| compound | case | method | remark | result |
|---|---|---|---|---|
| normal Ga-O bond near the interface of a-HfO₂ on a-InGaZnO₄ | 1.4 Å into the amorphous InGaZnO4 from interface 2, total charge 0, reaction: among the atoms of Ga-O + H2, a step that breaks Ga-O and H-H and forms Ga-O, In-H, Zn-O and O-H | RPBE | one path at one site in one model; a more direct path may be much lower; not checked against measurements | energy of the transition state relative to the neutral site alone and H2 in the gas 2.84 eV |
| a regular Zn-O bond near the interface of amorphous HfO2 on amorphous InGaZn4O7 | 0.2 Å into the amorphous HfO2 from interface 1, total charge 0, reaction: Zn-O + H2 → Zn-H + H-O | HISS | one path at one site in one model; an end point may not be fully relaxed; not checked against measurements | energy of the transition state relative to the neutral site alone and H2 in the gas 2.20 eV; energy of the final state relative to the neutral site alone and H2 in the gas 1.15 eV |
| an O vacancy near the interface of Al2O3 on Al0.25Ga0.75N(0001) | 0.8 Å into the amorphous Al2O3 from interface 1, the Ga face, (0001), of Al0.25Ga0.75N against Al2O3, total charge 0, reaction: the O vacancy + H2 → 2 H on its cations | HSE06 | one path at one site in one model; an end point may not be fully relaxed; more than one step, with one saddle converged; not checked against measurements | energy of the transition state relative to the neutral site alone and H2 in the gas 1.63 eV |
| O vacancy near the o-Hf₀.₅Zr₀.₅O₂(100)/a-Al₂O₃ interface | 0.0 Å into the amorphous Al2O3 from interface 1, total charge 0, reaction: among the atoms of the O vacancy + H2, a step that breaks Al-H and Al-H and forms Zr-H and Hf-H | r2SCAN+rVV10 | one path at one site in one model; a more direct path may be much lower; a higher saddle may be missing; more than one step, with one saddle converged; not checked against measurements | energy of the transition state relative to the neutral site alone and H2 in the gas -0.30 eV |
| O vacancy near the a-HfO₂/monolayer-WSe₂ interface | 2.0 Å into the amorphous HfO2 from interface 1, total charge 0, reaction: the O vacancy + H2 → 2 H on its cations | RPBE | one path at one site in one model; the H2 is bound to the site; a doubtful saddle; no saddle lies above both ends; not checked against measurements | energy of the transition state relative to the neutral site alone and H2 in the gas 0.29 eV |
| a regular As-As bond near the interface of Al2O3 on As-terminated In0.5Ga0.5As(001) | 1.2 Å into the In0.5Ga0.5As from interface 2, the lower As-terminated (001) face of In0.5Ga0.5As against Al2O3, total charge 0, reaction: As-As + H2 → As-H + H-As | HSE06 | one path at one site in one model; a higher saddle may be missing; more than one step, with one saddle converged; not checked against measurements | energy of the transition state relative to the neutral site alone and H2 in the gas 1.02 eV |
| O vacancy near the interface between monoclinic HfO₂(001) and amorphous SiO₂, HfO₂ on top | 1.5 Å into the monoclinic HfO2 from interface 1, total charge 0, reaction: the O vacancy + H2 → 2 H on its cations | RPBE | one path at one site in one model; the H2 is bound to the site; a doubtful saddle; no saddle lies above both ends; not checked against measurements | energy of the transition state relative to the neutral site alone and H2 in the gas 0.20 eV |
| an S vacancy near the interface of amorphous Al2O3 on monolayer MoS2 | 1.5 Å into the monolayer MoS2 from interface 1, total charge 0, reaction: the S vacancy + H2 → 2 H on its cations | HISS | one path at one site in one model; a lower spin state wasn't relaxed; not checked against measurements | energy of the transition state relative to the neutral site alone and H2 in the gas 0.55 eV |
| normal Ga-O bond near the interface of a-Al₂O₃ on a-InGa₃Zn₂O₈ | 1.3 Å into the amorphous Al2O3 from interface 1, total charge 0, reaction: among the atoms of Ga-O + H2, a step that breaks H-H and forms O-H and Al-H | r2SCAN+rVV10 | one path at one site in one model; a more direct path may be much lower; a higher saddle may be missing; not checked against measurements | energy of the transition state relative to the neutral site alone and H2 in the gas 2.40 eV |
| normal Ga-O bond near the interface of a-HfO₂ on a-InGa₃Zn₂O₈ | 1.6 Å into the amorphous InGa3Zn2O8 from interface 2, total charge 0, reaction: among the atoms of Ga-O + H2, a step that breaks Ga-O, In-O, In-O, Hf-O, Hf-H and H-H and forms In-H, O-Hf and O-H | HSE06 | one path at one site in one model; a more direct path may be much lower; not checked against measurements | energy of the transition state relative to the neutral site alone and H2 in the gas 1.99 eV |
| oxygen vacancy near the a-SiO₂/a-InGaZnO₄ interface | 3.1 Å into the amorphous InGaZnO4 from interface 2, total charge 0, reaction: the O vacancy + H2 → 2 H on its cations | r2SCAN+rVV10 | one path at one site in one model; an end point may not be fully relaxed; more than one step, with one saddle converged; not checked against measurements | energy of the transition state relative to the neutral site alone and H2 in the gas 1.20 eV |
| an O vacancy near the interface of amorphous Al2O3 on bixbyite In2O3(001) | 7.2 Å into the bixbyite In2O3 from interface 2, total charge 0, reaction: the O vacancy + H2 → 2 H on its cations | r2SCAN+rVV10 | one path at one site in one model; an end point may not be fully relaxed; not checked against measurements | energy of the transition state relative to the neutral site alone and H2 in the gas 1.56 eV; energy of the final state relative to the neutral site alone and H2 in the gas 0.29 eV |
| normal Si-Si bond near the interface between Si(001) and Si₄O₅N₂ | 0.1 Å into the amorphous Si4O5N2 from interface 2, total charge 0, reaction: Si-Si + H2 → Si-H + H-Si | HSE06 | one path at one site in one model; more than one step, with one saddle converged; not checked against measurements | energy of the transition state relative to the neutral site alone and H2 in the gas 2.38 eV |
| regular Si-O bond near the interface of SiO2 on Si0.5Ge0.5(001) strained to Si | 0.6 Å into the Si0.5Ge0.5 from interface 1, total charge 0, reaction: Si-O + H2 → Si-H + H-O | r2SCAN+rVV10 | one path at one site in one model; not checked against measurements | energy of the transition state relative to the neutral site alone and H2 in the gas 2.45 eV; energy of the final state relative to the neutral site alone and H2 in the gas 1.79 eV |
| an O vacancy near the interface of amorphous HfO2 on amorphous In2O3 | 0.3 Å into the amorphous In2O3 from interface 2, total charge 0, reaction: the O vacancy + H2 → 2 H on its cations | r2SCAN+rVV10 | one path at one site in one model; an end point may not be fully relaxed; not checked against measurements | energy of the transition state relative to the neutral site alone and H2 in the gas 0.84 eV; energy of the final state relative to the neutral site alone and H2 in the gas 0.08 eV |
| an O vacancy near the interface of Al2O3 on Ge(001) | 0.4 Å into the amorphous Al2O3 from interface 1, the upper (001) face of Ge against Al2O3, total charge 0, reaction: among the atoms of the O vacancy + H2, a step that breaks Ge-H, Ge-H and Al-O and forms Ge-H, Ge-H, Ge-O, O-Al, Al-O and Al-H | RPBE | one path at one site in one model; a more direct path may be much lower; not checked against measurements | energy of the transition state relative to the neutral site alone and H2 in the gas 1.91 eV |